{"formula": "hexagonal Mg2Ni3In3", "sg": "P63/mcm, hexagonal", "case": "Ge on the In site (Ge_In), on 1 of 12 sublattice sites", "xc": "r2SCAN+SOC", "substitutional energy [eV]": -0.08}
{"formula": "K2Mo3As3", "sg": "P-6m2", "case": "neutral H interstitial, 32-atom cell", "xc": "r²SCAN", "density of states within about 0.4 eV of the Fermi energy [states/eV per atom]": 0.436}
{"formula": "rhombohedral iridium", "sg": "R-3m, rhombohedral", "case": "(10-11) face, 11.7 Å slab", "experiment": "bulk Ir (phase not stated): band gap 0 eV (metallic, no gap)", "xc": "r2SCAN+SOC", "calculated band-gap energy [eV]": 0.00}
{"formula": "hexagonal Y7Rh3", "sg": "P63mc, hexagonal", "case": "Lu on the Y site (Lu_Y) (site 1 of 3), on 1 of 28 sublattice sites", "xc": "MS-PBEl", "remark": "doubtful: it includes the strain energy of another functional's geometry", "substitutional energy [eV]": -0.09}
{"formula": "trigonal CsLaPbF6", "sg": "P3, trigonal", "case": "neutral missing F atom (v_F) (4-fold site), simulation box of 27 atoms", "xc": "HSEsol", "calculated largest energy gap near the Fermi level [eV]": 3.950, "calculated ε(lowest unoccupied) − ε(highest occupied) [eV]": 1.310, "net spin magnetic moment per cell [μB]": 1, "maximum atom-resolved spin moment [μB]": 0.114}
{"formula": "triclinic scandium sesquitelluride", "sg": "P-1, triclinic", "case": "neutral interstitial Cu atom (Cu_i), Te-rich environment, 30 atoms per supercell", "xc": "r2SCAN+D3(BJ)", "remark": "doubtful: it includes the strain energy of another functional's geometry", "formation energy E_f [eV]": 0.77}
{"formula": "monoclinic Ti5Ta3C4", "sg": "Cm, monoclinic", "case": "neutral missing Ta atom (v_Ta) (site 1 of 3), 24-atom simulation cell, with respect to the elemental phases", "xc": "MACE-MPA-0 (machine-learned potential)", "formation energy E_f [eV]": 3.91}
{"formula": "monoclinic SiGe2N4", "sg": "P21/m, monoclinic", "case": "(010) face, 4.5 Å slab", "xc": "optB86b-vdW", "valence band maximum below the vacuum level [eV]": 6.14}
{"formula": "cubic TaPtCuZn", "sg": "F-43m, cubic", "case": "(110) face, 17.4 Å slab", "xc": "AM05", "density of states within about 0.2 eV of the Fermi energy [states/eV per atom]": 0.543}
{"formula": "tetragonal LaPtAs", "sg": "I41md, tetragonal", "xc": "HSE06", "calculated band-gap energy [eV]": 0.00}
{"formula": "hexagonal HfZrCS", "sg": "P-6m2, hexagonal", "case": "F on the C site (F_C), on 1 of 8 sublattice sites", "xc": "r2SCAN+SOC", "substitutional energy [eV]": 0.24}
{"formula": "hexagonal Y3FeAl3Sn2", "sg": "P-62m, hexagonal", "xc": "PET-OMat-S (machine-learned potential)", "lowest zone-centre optic mode frequency (negative when imaginary) [1/cm]": 100.8}
{"formula": "rhombohedral Ru2Co2NiAl5", "sg": "R-3m, rhombohedral", "xc": "PBEsol", "volume [Å³ per atom]": 12.1}
{"formula": "monoclinic Ag4SbAs3Se4", "sg": "Pm, monoclinic", "xc": "PBEsol", "volume [Å³ per atom]": 25.8}
{"formula": "orthorhombic GaAl2As3", "sg": "Pmn21, orthorhombic", "case": "(100) face, 8.0 Å slab", "xc": "LDA", "conduction band minimum below the vacuum level [eV]": 4.19}
{"formula": "Ca2Pd2Cu", "case": "(100) film, about 7 Å thick (on the ordered crystal's own axes)", "xc": "PBEsol", "E_vac − EF [eV]": 3.40}